Computed values

LuTiSi (P4/nmm), on the lattice of LuTiGe | r²SCAN | product of resistivity and electron mean free path along the c direction: 37.18 10⁻¹⁶ Ω m²
CaMg2CdO4 (Cmmm), +1.5% biaxial strain in the (001) plane | PET-OMat-S (machine-learned potential) | atomic volume: 12.3 Å³ per atom